DFT results

r2SCAN gives magnesium boron nitride in P4/mmm, #123 a formation energy of -1.0 eV/atom.
r2SCAN predicts that Pd2CaPSb in I4mm, #107 has a formation energy of -0.8 eV/atom.
r2SCAN gives AlAuZr in F-43m, #216 a formation energy of -0.7 eV/atom.
PBEsol predicts that ZnMgLi2As2 in P-4m2, #115 has a formation energy of -0.6 eV/atom.
r²SCAN+D3(BJ) gives Cu2Na3KAs2 in Pm, #6 a formation energy of -0.4 eV/atom.
r2SCAN gives CdAlAsS in R3m a formation energy of -0.8 eV/atom.
optB88-vdW predicts that Mg4Cd3S6Se in R3m, #160 (remark: doubtful: it includes the strain energy of another functional's geometry) has a formation energy of -1.2 eV/atom.
r2SCAN gives MgSrGe in Pnma, #62 a formation energy of -0.6 eV/atom.
WC predicts that LiF3 in R-3m, #166 (remark: doubtful: it relaxed to a cell whose proportions differ from the given one's by over 8%) has a formation energy of -1.2 eV/atom.
r2SCAN gives Pb3SeTe2 in C2/c, #15 a formation energy of -0.6 eV/atom.
rev-vdW-DF2 predicts that LaAu2Zn3 in P6/mmm (remark: doubtful: it includes the strain energy of another functional's geometry) has a formation energy of -0.5 eV/atom.
rVV10 predicts that TeAsBr in P3m1, #156 has a formation energy of -0.4 eV/atom.
PBEsol gives ZnAl2Se4 in I-42m a formation energy of -0.8 eV/atom.
PBEsol+D3 gives Cd3MgSe2Te2 in Cmm2, #35 a formation energy of -0.5 eV/atom.
r2SCAN gives Ba4AsBr4Cl in Immm a formation energy of -2.4 eV/atom.
optB86b-vdW predicts that In3BP4 in P-4m2, #115 (remark: doubtful: it includes the strain energy of another functional's geometry) has a formation energy of 0.0 eV/atom.
SOGGA11 gives MgAu2SiSe4 in Pmn21 (remark: doubtful: it includes the strain energy of another functional's geometry) a formation energy of -0.3 eV/atom.
PET-OMat-S (machine-learned potential) predicts that Zn3Fe2 in P-3m1, #164 has a formation energy of 0.2 eV/atom.
LDA gives Al3PdCo2 in P-3m1, #164 (remark: doubtful) a formation energy of -0.7 eV/atom.
r2SCAN gives CdNa2Br4 in Cmmm, #65 a formation energy of -1.6 eV/atom.
LDA predicts that Sr3FeCu2O6 in C2/m (remark: doubtful: it includes the strain energy of another functional's geometry) has a formation energy of -2.2 eV/atom.
r²SCAN+rVV10 gives Sc4InY3Te4 in I4mm, #107 (remark: doubtful: it includes the strain energy of another functional's geometry) a formation energy of -0.8 eV/atom.
PBEsol gives Ti2ZrN3 in P4/mmm, #123 a formation energy of -1.9 eV/atom.
r2SCAN gives Sr2SH2 in P-3m1, #164 a formation energy of -1.4 eV/atom.